Calculated properties

| crystal | symmetry | system | method | remark | γ_surf [J/m2] |
|---|---|---|---|---|---|
| Ni5In | Cmmm | (100) surface, 5.5 Å film | PET-OMat-S (machine-learned potential) | - | 1.87 |
| Hg2ZnSe3 | P3m1 | (11-20) surface, 10.5 Å film | PBEsol | - | 0.22 |
| Hf4CoBi2 | I4/mcm | (100) surface, 10.9 Å film | r²SCAN+rVV10 | - | 1.51 |
| monoclinic Pt₃Sn₄ | C2/m | (001) facet, 10.8 Å film | PET-OMat-S (machine-learned potential) | - | 0.70 |
| tetragonal Sc₄Zr₅ | I4/mmm | (110) facet, 6.7 Å film | LDA | doubtful: it includes the strain energy of another functional's geometry | 1.38 |
| orthorhombic Si₆VW₂ | C222 | (001) facet, 6.4 Å film | r2SCAN | - | 2.25 |
| hexagonal MoNbSi | P6̄2m | (101̄0) facet, 11.9 Å film | r2SCAN | - | 2.83 |
| AuO | I41/a | (110) surface, 7.2 Å film | MS0 | doubtful: it includes the strain energy of another functional's geometry | 0.75 |
| rhombohedral MnPdS₂ | R3̄m | (112̄0) facet, 6.2 Å film | PBEsol | - | 0.73 |
| BaPbF6 | R-3 | (11-20) surface, 3.7 Å film | r2SCAN | - | 0.30 |
| rhombohedral Al₂Ga₃P₄Sb | R3m | (112̄0) facet, 7.9 Å film | SCAN+rVV10 | doubtful: it includes the strain energy of another functional's geometry | 0.86 |
| rhombohedral As₂Ga₅N₂Sb | R3m | (112̄0) facet, 3.7 Å film | HSE06 | doubtful: it includes the strain energy of another functional's geometry | -0.01 |
| orthorhombic AlNi₅ | Pmmn | (010) facet, 11.1 Å film | HSEsol | doubtful: it includes the strain energy of another functional's geometry | 2.01 |
| Pt2Pd7 | P-31m | (11-20) surface, 7.1 Å film | HISS | doubtful: it includes the strain energy of another functional's geometry | 1.61 |
| MnFe2Co | Pmm2 | (110) surface, 5.7 Å film | PET-OMat-S (machine-learned potential) | - | 2.66 |
| GaAl2As2Sb | Imm2 | (010) surface, 6.2 Å film | HSE06 | - | 0.84 |
| orthorhombic Al₂Ga₃P₃Sb₂ | Imm2 | (100) facet, 8.1 Å film | SevenNet-0 (machine-learned potential) | - | 0.54 |
| tetragonal MoNi₈ | I4/mmm | (100) facet, 3.7 Å film | PBEsol | - | 2.75 |
| tetragonal CdK₂S₄Sn | I4̄ | (100) facet, 14.5 Å film | r2SCAN | - | 0.25 |
| tetragonal Co₄P₂Zr | P4₂/mnm | (001) facet, 8.7 Å film | HSE06 | doubtful: it includes the strain energy of another functional's geometry | 2.09 |
| CaC4O4 | I41/amd | (110) surface, 7.3 Å film | r2SCAN | - | 0.44 |
| tetragonal BiO₈V₂Y | I4̄m2 | (100) facet, 7.2 Å film | LDA+U | doubtful: it includes the strain energy of another functional's geometry | 0.61 |
| trigonal GaGeInTe₃ | P3m1 | (112̄0) facet, 8.4 Å film | PBEsol | - | 0.27 |
| tetragonal CrPd₄ | I4/m | (001) facet, 5.8 Å film | r2SCAN | not the ground state | 1.72 |
| NbRh | Pmma | (001) surface, 14.4 Å film | r2SCAN | - | 2.40 |
| rhombohedral BaF₆Os | R3̄ | (112̄0) facet, 11.2 Å film | AM05 | doubtful: it includes the strain energy of another functional's geometry | 0.25 |
| tetragonal Co₃Fe₅ | I4/mmm | (100) facet, 7.9 Å film | HISS | doubtful: it includes the strain energy of another functional's geometry | 2.21 |
| rhombohedral NiSnO₃ (nickel(II) stannate) | R3̄ | (101̄1) facet, 8.6 Å film | r2SCAN | - | 1.67 |
| tetragonal Co₂Ti₃ | P4/mmm | (110) facet, 4.2 Å film | MEAM (force field) | - | 2.43 |
| orthorhombic Bi₂CaSn₂ | Cmcm | (001) facet, 9.2 Å film | LDA | doubtful: it includes the strain energy of another functional's geometry | 0.59 |
| hexagonal AuCuO₂ | P6₃/mmc | (101̄0) facet, 5.2 Å film | optPBE-vdW | doubtful: it includes the strain energy of another functional's geometry | 0.29 |
| trigonal C₂S₂Ti₃Zr | P3m1 | (112̄0) facet, 6.5 Å film | HSE06 | doubtful: it includes the strain energy of another functional's geometry | 2.36 |